formula, space group, case, method, remark, result, expt.
monoclinic Mo2N, C2/m, neutral nitrogen vacancy (V_N), r2SCAN, -, net moment change per monovacancy (ΔM_vac) 0.00 μ_B, -
monoclinic AsPSe3, P21/c, -, "an optimally tuned hybrid (PBE-based, with a spin-orbit correction)", -, calculated difference between the minimum direct gap and the fundamental gap with the optimally tuned hybrid functional 0.17 eV, -
monoclinic ordered OsTe1.5Se0.5, P21, (001) face, r2SCAN+rVV10, -, surface energy σ 1.25 J m⁻², -
triclinic ordered GeSe0.875S0.125, P-1, -, r2SCAN+D4, -, E_form -0.23 eV per atom, -
monoclinic Ti12C8Bi3, C2/m, -, "a learned potential, on a structure that the potential relaxed and DFT didn't", -, "mean atomic volume of the structure optimised with a machine-learned potential and not with DFT 13.36 Å^3/atom; MLFF formation energy E_form of the MLFF-optimised structure without DFT re-optimisation -0.683 eV per atom; ML-potential decomposition energy (negative if stable, structure relaxed by the potential and not by DFT) 68 meV atom⁻¹", -
LiAlSnF8, P-1, -, r2SCAN, -, magnetic moment 0.00 μB/atom, -
cubic IrCuBe2, Fm-3m, (111) face, r2SCAN, -, E_vac − E_F 4.65 eV, -
trigonal Ag7PdF4, P3m1, -, r2SCAN, -, D_calc 8.87 g/cm³; ΔE vs. competing phases 27 meV atom⁻¹; crystal binding energy relative to isolated atoms 3.10 eV per atom; Fermi-level density of states 0.17 per eV per atom, -
Na4GaVN4, P21/c, -, r2SCAN, -, mean atomic volume 14.6 Å^3/atom, -
Ba6Al12O23(O2), C2, -, r2SCAN, -, E_form -3.22 eV per atom, -
monoclinic PtSnGe, P21/c, -, r2SCAN, -, D_calc 10.27 g/cm³; ΔE vs. competing phases 16 meV atom⁻¹; crystal binding energy relative to isolated atoms 4.66 eV per atom; Fermi-level density of states 0.38 per eV per atom, -
monoclinic BiSb3S6, P21/m, -, r2SCAN+rVV10, -, shear elastic modulus 18 GPa; tensile modulus 45 GPa, -
cubic SnGeClF3, P213, -, r2SCAN+rVV10, -, calculated E_gap 4.11 eV, -
hexagonal RaBiO2(BO3), P-62c, -, r2SCAN, -, mean atomic volume 14.8 Å^3/atom, -
triclinic Ag8Ru8O27, P1, -, r2SCAN, the magnetic order is undecided, magnetic moment 0.07 μB/atom, -
CsLa3SnTe3, Pmmn, -, HSE06, -, calculated E_gap 0.15 eV, -
tetragonal ordered Mg0.5Zn0.5Pd, I4/mmm, (112) face, r2SCAN, -, surface energy σ 1.27 J m⁻², -
triclinic Y3CuO6, P-1, neutral oxygen vacancy (V_O), r2SCAN, -, net moment change per monovacancy (ΔM_vac) 2 μ_B, -
rock salt BaO, Fm-3m, "put: acceptor, on: cation, density: 19, kelvin: 700, level: hse06-edges", "py-sc-fermi, on r2SCAN's energies with HSE06's band edges", -, "log10 valence-band hole density (cm⁻³, T = 700 K) 17.4; Fermi level position above the valence band edge at 700 K 0.48 eV", -
behierite (TaBO4), -, -, r2SCAN, -, D_calc 8.00 g/cm³; ΔE vs. competing phases -64 meV atom⁻¹; crystal binding energy relative to isolated atoms 7.14 eV per atom, density = 7.86 g/cm³ (behierite)
tetragonal TbNiB, P4/nmm, -, r2SCAN, -, D_calc 7.98 g/cm³; ΔE vs. competing phases 86 meV atom⁻¹; Fermi-level density of states 0.53 per eV per atom, -
hexagonal CaHf2ZrN4, P63/mmc, -, the RPA on formation and cohesion (on r2SCAN's orbitals), -, RPA cohesive energy 6.70 eV per atom, -
orthorhombic Lu3TaO7, C2221, -, r2SCAN, -, D_calc 9.68 g/cm³; ΔE vs. competing phases 14 meV atom⁻¹; crystal binding energy relative to isolated atoms 7.37 eV per atom, -
18H-SiC, -, -, HSE06+D3, -, E_form -0.35 eV per atom, "SiC (phase not stated): formation enthalpy = -65 kJ/mol, or -0.337 eV/atom (298 K)"